According to LDA, TaNb4N5 in P-6m2, #187 (remark: doubtful: it includes the strain energy of another functional's geometry) has a formation enthalpy of -1.58 eV atom⁻¹.
According to PBE+D3(BJ), In3GaSe2S2 in P3m1 has a cell parameter a of 3.884 Å, a lattice parameter c of 16.24 Å, a ρ_calc of 4.980 g/cc, an average nearest-neighbor distance of 2.555 Å, a d_min(S–first shell) of 2.436 Å and a distance from sulfur to the furthest atom in its first coordination sphere of 2.534 Å.
At the PBE level, CdSc2S4 in I-4, #82 (on the lattice of CdAl2S4) shows a calculated minimum direct band gap of 2.574 eV. In experiments on unstrained CdSc2S4 (spinel, Fd-3m), the optical gap is 2.3 eV (optical absorption).
According to PBE, HfSi2O6 in C222 (+5.4% shear strain between [100] and [010]) has an electron effective mass m* of 0.60 m₀.
At the PBE level, Re6SnGeC2 in P4/mmm, #123 shows an atomic volume of 13.9 Å3/atom.
According to rev-vdW-DF2, W2SeTe3 in Imm2, #44 (Imm2 order with 29% unlike pairs) has a calculated E_gap of 0.70 eV.
At the PBEsol level, CoFe in R-3m, #166 (-1.5% uniaxial strain along [0001]) (remark: doubtful) shows a N(E) within ~0.2 eV of E_F of 1.278 states/eV per atom and a spin polarisation in the vicinity of the Fermi level of -37.40 %.
At the MS2 level, CaFeOS in Cmc21, #36 shows a largest on-site spin moment of 3.226 Bohr magnetons.
According to RPBE, NbNiAl2 in Fm-3m, #225 (at 4.5 GPa) has an atomic volume of 14.4 Å3/atom.
According to PBEsol, CaPbSn2O6 in Pmm2, #25 has a softest optical mode frequency at q = 0 (negative if unstable) of -28.89 cm^-1.
According to PBEsol, Zn3Se2Te in P-3m1 has an atomic volume of 19.8 Å3/atom.
At the PBEsol level, AuZn in Pm-3m, #221 (on the lattice of MnZn) (remark: without LO-TO splitting) shows a highest optical phonon frequency at Γ of 235 cm^-1.
At the r2SCAN level, Ge3SiC2 in P3m1, #156 shows a calculated E_gap of 0.00 eV.
According to HSE06, In2GaPAs2 in P3m1, #156 has a calculated E_gap of 0.50 eV.
At the PET-OMat-S (machine-learned potential) level, TaNb2TiCo8 in P3m1, #156 shows an atomic volume of 12.5 Å3/atom.
According to RPBE+D3, InBi in Pmmn, #59 (-3% biaxial strain in the (001) plane) (remark: doubtful: it includes the strain energy of another functional's geometry) has an E_strain of 19.96 meV per atom.